[r²SCAN] In4Rh2La3 [P-6] (remark: metallic, and in good metals electrons carry most of the heat): B/G = 2.79, longitudinal wave velocity = 3.76 km/s, shear wave velocity = 1.85 km/s, average sound velocity = 2.08 km/s, θD = 212 K, amorphous limit of the lattice thermal conductivity = 0.49 W/(m K)
[r²SCAN] PtY2BaO5 [P4/mbm]: B/G = 2.24, longitudinal wave velocity = 5.54 km/s, shear wave velocity = 2.93 km/s, average sound velocity = 3.28 km/s, θD = 405 K, amorphous limit of the lattice thermal conductivity = 1.1 W/(m K)
[r²SCAN] Au2VTa2 [I4/mmm] (remark: metallic, and in good metals electrons carry most of the heat): B/G = 3.75, longitudinal wave velocity = 4.17 km/s, shear wave velocity = 1.85 km/s, average sound velocity = 2.08 km/s, θD = 243 K, amorphous limit of the lattice thermal conductivity = 0.67 W/(m K)
[r²SCAN] In4Pd2Dy5 [Pbam] (remark: metallic, and in good metals electrons carry most of the heat): B/G = 1.95, longitudinal wave velocity = 3.66 km/s, shear wave velocity = 2.02 km/s, average sound velocity = 2.25 km/s, θD = 232 K, amorphous limit of the lattice thermal conductivity = 0.51 W/(m K)
[r²SCAN] Ir3Zr2Ca [P4/mmm] (remark: metallic, and in good metals electrons carry most of the heat): B/G = 3.26, longitudinal wave velocity = 3.97 km/s, shear wave velocity = 1.85 km/s, average sound velocity = 2.09 km/s, θD = 234 K, amorphous limit of the lattice thermal conductivity = 0.60 W/(m K)
[r2SCAN+U] FeMnF5 [C2/c]: B/G = 2.65, longitudinal wave velocity = 5.81 km/s, shear wave velocity = 2.91 km/s, average sound velocity = 3.26 km/s, θD = 411 K, amorphous limit of the lattice thermal conductivity = 1.2 W/(m K)
[r²SCAN] Zn3PdSr4 [Pmm2] (remark: metallic, and in good metals electrons carry most of the heat): B/G = 2.22, longitudinal wave velocity = 3.19 km/s, shear wave velocity = 1.69 km/s, average sound velocity = 1.89 km/s, θD = 180 K, amorphous limit of the lattice thermal conductivity = 0.38 W/(m K)
[r²SCAN] Nb2SnBaO8 [C2/m]: B/G = 1.70, longitudinal wave velocity = 4.07 km/s, shear wave velocity = 2.34 km/s, average sound velocity = 2.60 km/s, θD = 299 K, amorphous limit of the lattice thermal conductivity = 0.73 W/(m K)
[r²SCAN] CrFeRh6 [P4/mmm] (remark: metallic, and in good metals electrons carry most of the heat): B/G = 1.78, longitudinal wave velocity = 6.11 km/s, shear wave velocity = 3.46 km/s, average sound velocity = 3.85 km/s, θD = 481 K, amorphous limit of the lattice thermal conductivity = 1.3 W/(m K)
[r²SCAN] Zn6Ba5 [Cmmm] (remark: metallic, and in good metals electrons carry most of the heat): B/G = 3.79, longitudinal wave velocity = 2.47 km/s, shear wave velocity = 1.09 km/s, average sound velocity = 1.23 km/s, θD = 114 K, amorphous limit of the lattice thermal conductivity = 0.25 W/(m K)
[r²SCAN] V2Ti3B6 [Cmmm] (remark: metallic, and in good metals electrons carry most of the heat): B/G = 1.11, longitudinal wave velocity = 10.5 km/s, shear wave velocity = 6.72 km/s, average sound velocity = 7.39 km/s, θD = 1042 K, amorphous limit of the lattice thermal conductivity = 3.0 W/(m K)
[r²SCAN] AlCu3Zr2 [P63/mmc] (remark: metallic, and in good metals electrons carry most of the heat): B/G = 1.91, longitudinal wave velocity = 5.55 km/s, shear wave velocity = 3.08 km/s, average sound velocity = 3.43 km/s, θD = 408 K, amorphous limit of the lattice thermal conductivity = 1.0 W/(m K)